First-principles data

GGA-PBEsol run on Ti₅Si₄ (space group P4₁2₁2), (101) facet finished: E_vac − E_F = 4.60 eV